{"compound": "SiH2I2 adsorbed on Si-terminated CoSi2(111)", "method": "rev-vdW-DF2", "remark": "this method missed its lab check", "E_ads (negative if bound) [eV]": -0.53, "formation energy E_f with respect to gaseous HI, SiH4 and H2 [eV]": -1.87}
{"compound": "GaEt3 adsorbed on TiN(111), with a full layer of O in the places of the next N, and H on one O in three", "system": "molecular adsorption, coverage 1.08 nm⁻²", "method": "vdW-DF2", "remark": "not checked against measurements; an idealized termination", "adsorption energy E_ads (negative = exothermic) [eV]": -0.86}
{"compound": "CH3CH(CH3)CH3* on mixed Ru/Si-terminated RuSi(110) (CsCl structure)", "method": "optB88-vdW//rev-vdW-DF2", "remark": "the same calculation in rev-vdW-DF2 missed its lab check", "E_ads (negative if bound) [eV]": -0.57, "E_f (vs. CH4(g), H2(g)) [eV]": 1.33}
{"compound": "N2 adsorbed on Co/Si-terminated CoSi(100) precovered with 9.4 SiCl per nm²", "system": "1.17 nm² cell", "method": "r²SCAN+rVV10//rev-vdW-DF2", "remark": "the same calculation in rev-vdW-DF2 missed its lab check on clean surfaces; the slab's lower magnetic state isn't used", "E_ads (negative if bound) [eV]": -0.10}
{"compound": "WCl6/α-cristobalite SiO2(101), single-silanol density 4.9 nm⁻²", "system": "molecular adsorption, coverage 0.61 nm⁻²", "method": "r²SCAN+rVV10", "remark": "this method missed its lab check", "adsorption energy E_ads (negative = exothermic) [eV]": -0.51}
{"compound": "SiMe3(NEt2) adsorbed on bare Co(0001)", "system": "molecular adsorption, coverage 0.68 nm⁻²", "method": "r²SCAN+rVV10", "remark": "this method missed its lab check; at best metastable, as a reacted form is lower in r2SCAN+rVV10", "adsorption energy E_ads (negative = exothermic) [eV]": -1.01}
{"compound": "N,N'-diisopropylformamidine adsorbed on bare Cu(111)", "system": "molecular adsorption, coverage 0.67 nm⁻²", "method": "r²SCAN+rVV10", "remark": "this method missed its lab check", "adsorption energy E_ads (negative = exothermic) [eV]": -1.56}
{"compound": "PH3 on unpassivated, bare Pd(111)", "system": "molecular adsorption, coverage 0.95 nm⁻²", "method": "rev-vdW-DF2", "remark": "the same calculation in r2SCAN+rVV10 missed its lab check", "adsorption energy E_ads (negative = exothermic) [eV]": -1.67}
{"compound": "propene adsorbed on hydroxylated α-Al2O3(0001), with 15.3 bridging OH per nm²", "system": "molecular adsorption, coverage 0.73 nm⁻²", "method": "rev-vdW-DF2//r²SCAN+rVV10", "remark": "not checked against measurements", "adsorption energy E_ads (negative = exothermic) [eV]": -0.35}
{"compound": "NH3 on Cp-precovered Mo(110) (2.3 Cp/nm²)", "system": "supercell area of 1.75 nm²", "method": "r²SCAN+rVV10//rev-vdW-DF2", "remark": "the same calculation in rev-vdW-DF2 missed its lab check on clean surfaces", "E_ads (negative if bound) [eV]": -0.90}
{"compound": "adsorbed BF3 on the distorted bare c-TaN(100) surface", "system": "molecular adsorption, coverage 0.65 nm⁻²", "method": "rev-vdW-DF2", "remark": "the same calculation in r2SCAN+rVV10 missed its lab check; the thin slab distorts; the surface is metastable, as it has a lower form", "adsorption energy E_ads (negative = exothermic) [eV]": -1.91}
{"compound": "AlMe2Cl adsorbed on amorphous Ta2O5 with 4.7 OH per nm²", "system": "coverage 0.79 per nm², intact", "method": "ωB97M-V//r²SCAN+rVV10", "remark": "not checked against measurements; one small patch, and a learned potential made the glass; counts from the monomer, though the vapour can be largely dimers; the surface is metastable, as it has a lower form", "adsorption energy E_ads (negative = exothermic) [eV]": -2.16}
{"compound": "CO on CO-precovered Rh(111) (precoverage 6.0 nm⁻²)", "system": "supercell area of 1.01 nm²", "method": "r²SCAN+rVV10//rev-vdW-DF2", "remark": "the same calculation in rev-vdW-DF2 missed its lab check on clean surfaces; the slab's lower magnetic state isn't used", "E_ads (negative if bound) [eV]": -2.11, "change in E_ads with respect to the pristine surface (positive = less strongly bound) [eV]": 0.19}
{"compound": "NiCp2 adsorbed on hydroxylated monoclinic HfO2(-111), with 2.3 terminal OH and 2.3 bridging OH per nm²", "system": "molecular adsorption, coverage 0.76 nm⁻²", "method": "ωB97M-V//r²SCAN+rVV10", "remark": "not checked against measurements", "adsorption energy E_ads (negative = exothermic) [eV]": -0.95}
{"compound": "HCHO on clean C54-TiSi2(001)", "system": "molecular adsorption, coverage 0.64 nm⁻²", "method": "RPBE", "remark": "not checked against measurements; the thin slab distorts; the surface is metastable, as it has a lower form", "adsorption energy E_ads (negative = exothermic) [eV]": -1.67}
{"compound": "H2O on unpassivated, bare Ti(0001)", "system": "molecular adsorption, coverage 0.84 nm⁻²", "method": "rev-vdW-DF2", "remark": "the same calculation in r2SCAN+rVV10 missed its lab check; the program warned about an electronic state; at best metastable, as a reacted form is lower in r2SCAN+rVV10", "adsorption energy E_ads (negative = exothermic) [eV]": -0.92}
{"compound": "NH2 on suspended monolayer hexagonal BN", "system": "molecular adsorption, coverage 0.74 nm⁻²", "method": "rev-vdW-DF2//r²SCAN+rVV10", "remark": "not checked against measurements", "adsorption energy E_ads (negative = exothermic) [eV]": -0.16}
{"compound": "trisilylamine adsorbed on bare β-Ga2O3(010)", "system": "molecular adsorption, coverage 0.73 nm⁻²", "method": "r²SCAN+rVV10", "remark": "not checked against measurements; the surface is metastable, as it has a lower form; at best metastable, as a reacted form is lower in r2SCAN+rVV10", "adsorption energy E_ads (negative = exothermic) [eV]": -2.19}
{"compound": "SiMe3(NEt2) adsorbed on Si(100)-(2×1), with one Cl on each dimer atom", "system": "molecular adsorption, coverage 0.85 nm⁻²", "method": "RPBE-D3//r²SCAN+rVV10", "remark": "not checked against measurements; the gap nearly closes, so it's sensitive to the cell and method", "adsorption energy E_ads (negative = exothermic) [eV]": -0.48}
{"compound": "trisilylamine adsorbed on a free monolayer of MoS2", "system": "molecular adsorption, coverage 0.72 nm⁻²", "method": "r²SCAN+rVV10", "remark": "not checked against measurements", "adsorption energy E_ads (negative = exothermic) [eV]": -0.45}
{"compound": "MoOBr surface species on an MoSi2(112) slab (tetragonal, Si-terminated)", "method": "rev-vdW-DF2", "remark": "this method missed its lab check", "E_ads (negative if bound) [eV]": -5.78, "formation energy relative to Mo(s), HBr(g), H2O(g) and H2(g) [eV]": -2.39}
{"compound": "GaMe3 adsorbed on fluorinated bixbyite In2O3(111), with 3.4 bridging F per nm²", "system": "molecular adsorption, coverage 0.56 nm⁻²", "method": "rev-vdW-DF2//r²SCAN+rVV10", "remark": "not checked against measurements; at best metastable, as a reacted form is lower in r2SCAN+rVV10", "adsorption energy E_ads (negative = exothermic) [eV]": -1.00}
{"compound": "Cl adatom on the Si-terminated (110) surface of Mo5Si3", "method": "r²SCAN+rVV10//rev-vdW-DF2", "remark": "the same calculation in rev-vdW-DF2 missed its lab check", "E_ads (negative if bound) [eV]": -3.95, "E_f (vs. HCl(g), H2(g)) [eV]": -1.68}
{"compound": "atomic F adsorbed on Al-terminated RuAl(100)", "method": "rev-vdW-DF2", "remark": "this method missed its lab check", "E_ads (negative if bound) [eV]": -5.93, "E_f (vs. HF(g), H2(g)) [eV]": -2.04}
{"compound": "hexafluoroacetylacetone (enol) adsorbed on amorphous InGaZnO4 with 6.9 OH per nm²", "system": "molecular adsorption, coverage 0.86 nm⁻²", "method": "RPBE-D3//r²SCAN+rVV10", "remark": "not checked against measurements; one small patch, and a learned potential made the glass; the surface is metastable, as it has a lower form; at best metastable, as a reacted form is lower in r2SCAN+rVV10; a bond of the surface opens", "adsorption energy E_ads (negative = exothermic) [eV]": -0.82}
{"compound": "SiMe3Cl adsorbed on bare rutile SnO2(110)", "system": "molecular adsorption, coverage 0.78 nm⁻²", "method": "rev-vdW-DF2//r²SCAN+rVV10", "remark": "not checked against measurements; depends on the slab's thickness; at best metastable, as a reacted form is lower in r2SCAN+rVV10", "adsorption energy E_ads (negative = exothermic) [eV]": -1.05}
{"compound": "Si-terminated HfSi(210) (lattice constants b < c < a) with adsorbed HfI3", "method": "optB88-vdW//rev-vdW-DF2", "remark": "the same calculation in rev-vdW-DF2 missed its lab check", "E_ads (negative if bound) [eV]": -4.39, "reaction energy of formation from solid hafnium, gaseous HI and gaseous H2 [eV]": -6.68}
{"compound": "PH3(ads) on RhAl(110) with Al/Rh termination", "method": "rev-vdW-DF2", "remark": "this method missed its lab check", "E_ads (negative if bound) [eV]": -1.59}
{"compound": "CO adsorbed on bare rutile TiO2(110)", "system": "coverage 0.87 per nm², intact", "method": "rev-vdW-DF2//r²SCAN+rVV10", "remark": "depends on the slab's thickness", "adsorption energy E_ads (negative = exothermic) [eV]": -0.50}
{"compound": "H2O on Ru(0001) with every fcc hollow filled by H", "system": "molecular adsorption, coverage 0.99 nm⁻²", "method": "r²SCAN+rVV10", "remark": "not checked against measurements", "adsorption energy E_ads (negative = exothermic) [eV]": -0.18}
{"compound": "SiH4* on rutile GeO2(110) fluorinated with 5.6 on-top and 5.6 bridging F per nm²", "system": "molecular adsorption, coverage 0.93 nm⁻²", "method": "rev-vdW-DF2//r²SCAN+rVV10", "remark": "not checked against measurements; depends on the slab's thickness", "adsorption energy E_ads (negative = exothermic) [eV]": -0.17}
{"compound": "cyclo[C(CH3)(SiH3)CHCHCHCH]* on Si-terminated PtSi(011) (lattice axes b < a < c)", "method": "optB88-vdW//rev-vdW-DF2", "remark": "the same calculation in rev-vdW-DF2 missed its lab check", "E_ads (negative if bound) [eV]": -1.80, "formation energy E_f with respect to gaseous CH4, SiH4 and H2 [eV]": 4.78}